Computed values

Formula & Symmetry & Case & Method & Remark & Result \\
\hline
Ge (germanium) & - & nickel interstitial defect, optimal growth conditions for doping, Ni at -0.52 eV on a chemical-potential scale where the pure element is 0 & r2SCAN with HSE06 band edges & an unsure finite-size correction; a lower state may be missing; not checked against measurements & defect formation energy of the 0 charge state for EF at the valence band edge 1.98 eV; energy of defect formation with the Fermi level at the gap centre 1.98 eV \\
α-quartz germanium oxide & P3121, #152 & silicon interstitial defect, optimal growth conditions for doping, Si at -3.78 eV on a chemical-potential scale where the pure element is 0 & r2SCAN with HSE06 band edges & a lower state may be missing; not checked against measurements & defect formation energy of the +1 charge state for EF at the valence band edge 1.88 eV \\
monoclinic zirconium oxide & P21/c, #14 & lithium interstitial defect, optimal growth conditions for doping, Li at -0.55 eV on a chemical-potential scale where the pure element is 0 & r2SCAN with HSE06 band edges & a lower state may be missing; not checked against measurements & defect formation energy of the +1 charge state for EF at the valence band edge -3.31 eV; energy of defect formation with the Fermi level at the gap centre -0.71 eV \\
ferroelectric LiTaO3 & R3c & Ru on Ta's site, in the growth that favours it most, with chemical potentials relative to the elements of -1.39 eV for Ru and -8.51 eV for Ta & r2SCAN with HSE06 band edges & not checked against measurements & defect formation energy of the -3 charge state for EF at the valence band edge 11.54 eV; energy of defect formation with the Fermi level at the gap centre 0.59 eV \\
rutile tin(IV) oxide & - & sodium interstitial defect, optimal growth conditions for doping, Na at -1.57 eV on a chemical-potential scale where the pure element is 0 & r2SCAN with HSE06 band edges + a hydrogenic model with r2SCAN's band mass & a lower state may be missing; not checked against measurements & defect formation energy of the 0 charge state for EF at the valence band edge 2.15 eV \\
anatase TiO2 & I41/amd & interstitial H, in the growth that favours it most, with chemical potentials relative to the elements of -0.71 eV for H & r2SCAN with HSE06 band edges & not checked against measurements & defect formation energy of the +1 charge state for EF at the valence band edge -2.35 eV; energy of defect formation with the Fermi level at the gap centre -0.53 eV \\
As2Se3 & C2/m & interstitial B, in the growth that favours it most, with chemical potentials relative to the elements of -0.27 eV for B & r2SCAN+rVV10 with HSE06 band edges & a lower state may be missing; not checked against measurements & defect formation energy of the +3 charge state for EF at the valence band edge -0.22 eV; defect formation energy of the +2 charge state for EF at the valence band edge 0.35 eV; defect formation energy of the +1 charge state for EF at the valence band edge 0.27 eV; defect formation energy of the -1 charge state for EF at the valence band edge 2.58 eV; defect formation energy of the -2 charge state for EF at the valence band edge 3.28 eV; defect formation energy of the -3 charge state for EF at the valence band edge 3.65 eV \\
low quartz (silicon(IV) oxide) & - & gadolinium replacing silicon, dopant-favourable growth limit, (Δμ_Gd, Δμ_Si) = (-8.32, -6.86) eV with respect to the elements & r2SCAN with HSE06 band edges & not converged with the cell's size; the guest's 4f shell is frozen; not checked against measurements & defect formation energy of the +1 charge state for EF at the valence band edge 3.26 eV; defect formation energy of the -1 charge state for EF at the valence band edge 6.63 eV; energy of defect formation with the Fermi level at the gap centre 2.73 eV \\